DFT results

Compound	Symmetry	System	Method	Defect formation enthalpy with the Fermi energy at midgap [eV]
Sr2Zn2O2SeS	No. 156	missing Se atom (VSe), in the growth environment that most promotes this defect	r2SCAN with HSE06 band edges	1.71